Calculations on In₈Ag₃Ni (No. 5) with DFT-PBEsol yield a mean atomic volume of 20.8 Å³/atom. With rev-vdW-DF2, we obtain for MnCl₂ (No. 12) an average distance from the Cl site to its 3 nearest neighbors of 2.524 Å.